Simulation summary

crystal & case & theory & remark & result \\
\hline
O vacancy with added 2 H near the interface of Al2O3 on 4H-SiC(0001) & depth 0.8 Å from interface 1 into amorphous Al2O3, 4H-SiC Si face (0001) & HSE06 hybrid DFT & one site in one model; a lower structure may be missing; not checked against measurements & energy released on binding 2 free H atoms at constant charge +2 5.91 eV; binding energy (positive if bound) relative to 2 free H atoms (Fermi level at the VBM of 4H-SiC) 5.91 eV \\
N vacancy with added 2 H near the interface of pseudomorphic Al0.25Ga0.75N on GaN(0001) & 1.0 Å into the Al0.25Ga0.75N from interface 1, the Ga face, (0001), of GaN against Al0.25Ga0.75N & HISS & one site in one model; not checked against measurements & binding energy relative to 2 free H atoms (positive if bound), Fermi level at mid-gap of GaN 4.31 eV; energy to remove 2 H atoms to the free-atom limit, Fermi level at the bottom of the GaN conduction band 3.97 eV \\
V_O–2H complex near the a-SiO2/β-Ga2O3(-201) interface & 1.0 Å deep, β-Ga2O3 side of interface 1 & HISS & one site in one model; the passivant doesn't stay bonded at the defect; a nearby site is lower; a lower state of another sort isn't counted; includes a wider rearrangement of the stack; its depth differs with its charge; not checked against measurements & binding energy (positive if bound) relative to 2 free H atoms (Fermi level at the VBM of β-Ga2O3) 12.42 eV \\